Simulation summary

interstitial B at the coincidence interface of Si-terminated CoSi2(111) with two sheets of graphene, one solute atom per 1.10 nm², matched at 3:7 surface cells, rotated by 10.9°, graphene strained by 0.1% and 0.1%
functional: rev-vdW-DF2
remark: not checked against measurements; an idealized interface, with no sites tried inside the graphene; it's nearly two separate defects in one place
segregation energy from its most stable form, which pushes one Co off its site into an interstice, in bulk CoSi2 (negative if bound) (most stable site): -0.60 eV